NH3 on the bare gold (111) surface, molecularly adsorbed at 0.86 per nm² / rev-vdW-DF2 (remark: the real surface's reconstruction is left out) / minimum N-Au distance between adsorbate N and surface Au: 2.35 Å